Calculated properties

As1 O6 Rb1 Se1 (P312)
functional: r2SCAN meta-GGA
hole effective mass in the ab plane: 7.2 m_0

NaGdCr2O8 (I-4m2)
functional: r2SCAN meta-GGA
Curie-Weiss temperature θ_CW: -0.12 K

Ca2CuAg (P21/m)
functional: r2SCAN meta-GGA
single-crystal elastic constant C11: 59.7 GPa
single-crystal elastic constant C12: 32.7 GPa
single-crystal elastic constant C13: 24.7 GPa
single-crystal elastic constant C22: 62.1 GPa
single-crystal elastic constant C23: 32.6 GPa
single-crystal elastic constant C33: 54.6 GPa

TaVI6 (P-31m)
functional: HSE06 hybrid DFT
computed minimum direct band gap: 0.81 eV

Cl8 Pb2 Rb1 Y1 (P2/m)
functional: r2SCAN+rVV10 shifted to the HSE06 gap
lowest photon energy with direct absorption coefficient α_dir ≥ 1 μm⁻¹: 4.85 eV
computed onset–gap separation (E_onset − E_gap): 0.46 eV
lowest photon energy with direct absorption coefficient α_dir ≥ 10 μm⁻¹: 5.12 eV
direct optical absorption coefficient α at λ = 589 nm: 0.00 per μm
ideal solar cell efficiency for a 0.5 μm thick absorber with direct absorption only: 0.0 %

Au6 Ba2 Cu1 Ge1 (R-3m)
functional: r2SCAN meta-GGA
interband part of Im ε(ω) at a photon energy of 0.5 eV: 44
interband part of Im ε(ω) at a photon energy of 0.75 eV: 30
interband part of Im ε(ω) at a photon energy of 1 eV: 24
interband part of Im ε(ω) at a photon energy of 1.25 eV: 19
interband part of Im ε(ω) at a photon energy of 1.5 eV: 17
interband part of Im ε(ω) at a photon energy of 2 eV: 11

B4 Ba5 O14 Te1 (P4/mnc)
functional: r2SCAN shifted to the HSE06 gap
n_⊥c (λ = 589 nm): 1.78
n (E ∥ c, λ = 589 nm): 1.82

BaAg2GeSe2S2 (C2)
functional: r2SCAN+rVV10
Pugh's ratio B/G: 2.51
longitudinal sound velocity: 3.54 km s⁻¹
v_t: 1.80 km s⁻¹
Debye velocity: 2.02 km s⁻¹
θ_D: 206 K
minimum lattice thermal conductivity κ_min: 0.47 W/m-K

Ni15 Sb4 Ti1 (P4/mmm)
functional: r2SCAN meta-GGA
N(E_F): 0.79 per eV per atom

Ge1 Li1 Sm1 (P-62m)
functional: HSE06 hybrid DFT
remark: 4f levels left out
computed band gap: 0.0 eV

TlIn2CrBr6 (P21/c)
functional: r2SCAN+U+rVV10
volume magnetization μ_0M: 0.11 T

Ag1 Sb1 Te1 (C2/m)
functional: r2SCAN+rVV10
electron occupation of the 4d subshell per silver atom: 9.8
band center ε_4d − E_F of occupied Ag states: -4.93 eV
electron occupation of the 5s subshell per antimony atom: 1.9
band center ε_5s − E_F of occupied Sb states: -9.12 eV
electron occupation of the 5p subshell per antimony atom: 3.2
band center ε_5p − E_F of occupied Sb states: -3.24 eV